DFT results

| Compound | Space group | System | Method | Remark | Result |
|---|---|---|---|---|---|
| 4H-silicon carbide | P6₃mc, no. 186 | complex of Mg substituting for Si and P substituting for C, 4H polytype, charge +1, spin 1, on the quasi-cubic site of C and the quasi-cubic site of Si, about Cs symmetry, nucleus: P with 3 Si at 2.14 to 2.16 Å and 1 Mg at 2.36 Å, part of the defect, 3.19 Å from the atom with the most spin | r²SCAN on HSE06 geometries | - | Voronoi spin population of the atom 0.119 electrons |
| monoclinic HfO2 | P21/c | S on O's site next to Zr on Hf's site, charge -1, spin 1/2, on the O site with 3 Hf at a mean 2.08 Å, about C1 symmetry, nucleus: Hf with 7 O at 2.05 to 2.27 Å, 3.16 Å from the atom with the most spin | r²SCAN on HSE06 geometries | - | Voronoi spin population of the atom 0.110 electrons |
| cubic gallium arsenide | - | Pt interstitial, charge +1, spin 1/2, about C1 symmetry, nucleus: Ga with 3 As at 2.40 to 2.57 Å and 1 Pt at 2.43 Å, 3.0 Å from the atom with the most spin | PBEsol on HSE06 geometries | - | Voronoi spin population of the atom 0.019 electrons |
| germanium-I | - | complex of substitutional N and a Ge vacancy, at the measured lattice, charge -2, spin 1/2, about Cs symmetry, nucleus: Ge with 4 Ge at 2.45 to 2.47 Å, 4.28 Å from the atom with the most spin, mean of 2 alike | PBEsol on HSE06 geometries | probably depends on the cell's size; sensitive to the k-mesh | Voronoi spin population of the atom 0.020 electrons |
| zinc-blende GaP | F-43m | Hg on Ga's site, charge 0, spin 1/2, about Cs symmetry, nucleus: P with 3 Ga at 2.33 to 2.34 Å and 1 Hg at 2.54 Å, with the most spin | HSE06 | probably depends on the cell's size; sensitive to the k-mesh | Voronoi spin population of the atom 0.208 electrons; site-projected net spin of s character (PAW sphere) 0.005 electrons; local p-channel spin population (PAW-sphere projection) 0.122 electrons |
| monoclinic zirconium dioxide | P2₁/c, no. 14 | complex of Nb substituting for Zr and a H interstitial, charge +1, spin 1/2, about C1 symmetry, nucleus: Zr with 7 O at 2.05 to 2.28 Å, 3.43 Å from the atom with the most spin | PBEsol on HSE06 geometries | - | Voronoi spin population of the atom 0.008 electrons |
| diamond cubic Si | Fd-3m | Bi on Si's site next to Te on Si's site, charge 0, spin 1/2, about C3v symmetry, nucleus: Si with 4 Si at 2.35 to 2.36 Å, 3.87 Å from the atom with the most spin, mean of 3 alike | DD-PBE0 on HSE06 geometries | probably depends on the cell's size | Voronoi spin population of the atom 0.011 electrons |
| antiferrodistortive STO | - | vanadium substituting for Ti, charge -1, spin 1, about C1 symmetry, nucleus: V with 6 O at 1.96 to 2.03 Å, part of the defect and with the most spin | PBEsol on HSE06 geometries | some of the distortion may be the host's own | Voronoi spin population of the atom 1.359 electrons |
| cubic Y2O3 | Ia-3 | F on O's site next to F on O's site, charge +1, spin 1/2, about C1 symmetry, nucleus: Y with 6 O at 2.28 to 2.33 Å, 3.89 Å from the atom with the most spin | HSE06 | this charge is never the stable one | Voronoi spin population of the atom 0.090 electrons; site-projected net spin of s character (PAW sphere) 0.005 electrons; local p-channel spin population (PAW-sphere projection) 0.009 electrons; integrated d spin density inside the atomic PAW sphere 0.044 electrons; f-projected spin magnetization within the atom's PAW sphere 0.002 electrons |
| HfZrO4 | Pc | W on Hf's site next to interstitial O, polar orthorhombic phase, Hf and Zr in alternate (001) planes, charge -1, spin 1/2, about C1 symmetry, nucleus: Hf with 7 O at 2.02 to 2.35 Å, 3.66 Å from the atom with the most spin | HSE06 | - | Voronoi spin population of the atom 0.005 electrons; integrated d spin density inside the atomic PAW sphere 0.005 electrons |
| HfSiO4 | I41/amd | La on Hf's site next to a vacancy of O, charge +2, spin 1/2, about C1 symmetry, nucleus: La with 7 O at 2.28 to 2.44 Å, part of the defect, 4.83 Å from the atom with the most spin | r²SCAN on HSE06 geometries | the defect's images may have set the spin's place | Voronoi spin population of the atom 0.006 electrons |
| magnesium oxide (MgO) | Fm-3m, no. 225 | Pt substituting for Mg, charge +1, spin 1/2, about D4h symmetry, nucleus: Pt with 6 O at 2.06 to 2.26 Å, part of the defect and with the most spin | r²SCAN on HSE06 geometries | - | Voronoi spin population of the atom 0.599 electrons |